DFT results

Crystal; Symmetry; Case; Functional; Remark; Result
Zr5CuIn3; P-62m; (11-22) surface; PBEsol; -; E_surf 1.63 J/m2
rhombohedral Ba6Ni5O15; R32, no. 155; (01-12) facet; r²SCAN; -; r²SCAN adsorption energy of H -2.247 eV
tetragonal BaPdIn2Si; I4mm, no. 107; -; r²SCAN; -; cell volume per atom 24.4 A^3/atom
tetragonal BaLa2Sc2O7; I4/mmm, no. 139; (101) facet; r²SCAN; -; E_surf 1.01 J/m2
monoclinic Mn5Al; P2/m, no. 10; -; r²SCAN; -; total magnetic moment per atom 0.00 μ_B/atom
orthorhombic BaZn2O3; Immm, no. 71; -; an optimally tuned hybrid (PBE-based, with a spin-orbit correction); -; computed difference between the minimum direct gap and the fundamental gap with the optimally tuned hybrid functional 0.52 eV
Pb4SnS5; I4/mmm; -; a search for surface states (r2SCAN+rVV10); may differ on a face or cut of like energy; "computed intrusion of empty surface bands into the bulk gap 0.00 eV; computed band gap narrowing due to occupied surface states 0.00 eV; computed combined extension of occupied and unoccupied surface states into the gap 0.00 eV"
Pt5Ag6; C2/m; (80-1) surface; r²SCAN; -; "E_ads of OH (r2SCAN) 0.22 eV; E_ads of OOH (r2SCAN) 3.75 eV; OH adsorption energy minus OOH adsorption energy with the r2SCAN meta-GGA functional -3.526 eV"
rhombohedral Mg2P2Se6; R-3, no. 148; -; r2SCAN+rVV10; -; "shear modulus of elasticity 18 GPa; elastic modulus (E) 45 GPa"
rhombohedral Ba3Sc4O9; R-3m, no. 166; magnesium interstitial (Mg_i); the study of a defect (r2SCAN, against HSE06's band edges); -; "E_f(defect) at EF = (EV + EC)/2 for the most favorable chemical potentials 1.17 eV; energy to form the interstitial from its elemental reservoir at a mid-gap Fermi level 1.06 eV"
monoclinic La2Cu7Al3; P2/m, no. 10; (100) facet; r²SCAN; -; work function φ 3.71 eV
orthorhombic Hf3ZrN; Pmn2_1, no. 31; -; r²SCAN; -; "Wulff-shape surface energy Σγ_hkl A_hkl/ΣA_hkl 2.099 J/m2; surface area fraction of the dominant form on the equilibrium crystal shape 37 %; flatness of the crystal's equilibrium form 1.08; elongation of the Wulff shape 1.04; equilibrium crystal shape (ECS) sphericity Ψ 0.95; energy of formation of a 5 nm nanocrystal -0.529 eV atom⁻¹"